Calculated properties

Task: estimate the r²SCAN result for Rb16K16NaO8Cl15 [P2].
Answer: high-frequency dielectric constant ε∞ (r2SCAN) 2.77